DFT results

With PET-OMat-S (machine-learned potential), we obtain for HfEr (space group P-6m2) a bulk modulus B of 67 GPa. Calculations on chalcopyrite AlLiTe2 with PET-OMat-S (machine-learned potential) yield a bulk modulus B of 28 GPa.